Calculated properties

HSE06-D3(BJ)//r²SCAN+rVV10 with a CCSD(T) cluster correction run on otherwise Cl-terminated Si(001)-(2×1), reaction SiH4(g) → SiH3* + H* (dissociative adsorption) at the two atoms of one dimer (bare Si and bare Si), slab model with a 2.36 nm² lateral cell (remark: r2SCAN+rVV10 missed its lab check on barriers) finished: ΔE‡ (from the adsorbed state) = 0.36 eV, ETS relative to separated reactants = -0.16 eV, barrier for the reverse reaction = 2.24 eV
RPBE//r²SCAN+rVV10 run on α-cristobalite SiO2(101) terminated by 4.9 non-geminal single silanol groups per nm², reaction O-H* + SiMe3Cl + NMe3 → O-SiMe3* + NMe3·HCl (first ligand exchange), slab model with a 1.63 nm² lateral cell (remark: r2SCAN+rVV10 missed its lab check on barriers; a lower path may exist; the relay never takes the proton) finished: ΔE‡ (from the adsorbed state) = 1.33 eV, ETS relative to separated reactants = 1.14 eV, reverse barrier height with respect to the products in their adsorbed state = 0.94 eV
HSE06-D3(BJ)//r²SCAN+rVV10 run on H-terminated Ge(111), reaction SiHCl3(g) + H* → SiHCl2* + HCl(g) (exchange with a surface group; the two bonds swap partners) at a surface Ge atom, slab model with a 1.25 nm² lateral cell (remark: not checked against measurements) finished: ΔE‡ (from the adsorbed state) = 1.95 eV, ETS relative to separated reactants = 1.55 eV, reverse barrier height with respect to the products in their adsorbed state = 1.59 eV, overall activation energy, largest rise from any state to a later one, with desorption included = 1.95 eV
HSE06-D3(BJ)//r²SCAN+rVV10 run on bare amorphous HfO2, etch step NF3(g) → 2 F (each on 1 Hf) + NF (on 1 O) (NF3 breaking its N-F bond), 1.19 nm² cell (remark: not checked against measurements; one patch of a glass that a learned potential made) finished: barrier height measured from the adsorbed state = 0.36 eV, transition state energy with respect to the separated reactants = -0.11 eV, reverse activation barrier, Ea,rev = 4.74 eV, effective activation energy Ea,eff (largest uphill climb from any state to a later one) = 0.36 eV